DFT results

Within r2SCAN, HfTaPd6 (space group P63/mmc) is found to have an interband ε2 (0.5 eV) of 18, an interband ε2 (0.75 eV) of 19, an interband ε2 (1 eV) of 19, an interband ε2 (1.25 eV) of 19, an interband ε2 (1.5 eV) of 20 and an interband ε2 (2 eV) of 34.

hexagonal BaTiO3 (space group P63/mmc) was studied in r2SCAN, where its hole mass (in the ab plane) equals 2.6 m_e and its hole mass (along c) equals 2.8 m_e.

UPd₂Ge₂ (space group I4/mmm) was studied in r2SCAN, where its quadrupole coupling size (Ge) equals 26.2 MHz and its highest NQR line (Ge) equals 4.36 MHz.

Within r2SCAN+U, Fr$_{2}$LiCeI$_{6}$ (space group Fm$\bar{3}$m) is found to have a volume of 45.8 Å³ per atom.

Within r2SCAN, Co$_{2}$ZrIn (space group Fm$\bar{3}$m) is found to have a states at the Fermi level per eV per atom of its element (Co 3d) of 0.27, a states at the Fermi level per eV per atom of its element (Zr 4d) of 0.27, a states at the Fermi level per eV per atom of its element (In 5s) of 0.009 and a states at the Fermi level per eV per atom of its element (In 5p) of 0.16.

Ba$_{2}$Sb$_{4}$SiS$_{10}$ (space group P4$_{2}$/mbc) was studied in r2SCAN+rVV10, where its computed band gap equals 1.65 eV.

CaNpO$_{2}$Br (space group P2$_{1}$/m) was studied in r2SCAN shifted to the HSE06 gap, where its refractive index at long wavelengths equals 2.01, its electronic permittivity equals 4.05, its refractive index at 589 nm equals 2.15, its birefringence at long wavelengths equals 0.069, its birefringence at 589 nm equals 0.113 and its onset of direct absorption at 1 per μm equals 2.41 eV.

Within HSE06, YAg$_{2}$ScO$_{4}$ (space group P$\bar{3}$m1) is found to have a computed band gap of 3.69 eV.

CeNp3O8 (space group Cmmm) was studied in r2SCAN+U, where its electrons per atom (filled shells, Np 5f) equals 3.7, its band centre from the valence band top (filled shells, Np 5f) equals -0.99 eV, its electrons per atom (filled shells, O 2p) equals 4.7 and its band centre from the valence band top (filled shells, O 2p) equals -3.23 eV.

Ta3SeI3Br4 (space group P3m1) was studied in r2SCAN+rVV10 shifted to the HSE06 gap, where its computed onset above band gap equals 0.00 eV, its onset of direct absorption at 10 per μm equals 1.77 eV, its direct absorption at 589 nm equals 1.6 per μm and its efficiency of an ideal solar cell 0.5 μm thick by direct absorption equals 31.5 %.

MgAu2Zn (space group Fm-3m) was studied in r2SCAN, where its states at the Fermi level per eV per atom of its element (Au 5d) equals 0.047 and its states at the Fermi level per eV per atom of its element (Zn 3d) equals 0.004.

Mg$_{2}$In (space group P$\bar{6}$2m) was studied in r2SCAN (remark: metallic, and in good metals electrons carry most of the heat), where its electronic thermal conductivity by Wiedemann Franz at 300 K equals 56 W/(m K), its bulk over shear modulus equals 4.34, its longitudinal sound speed equals 3.88 km/s, its transverse sound speed equals 1.63 km/s, its mean sound speed equals 1.84 km/s, its Debye temperature equals 194 K and its minimum lattice thermal conductivity equals 0.50 W/(m K).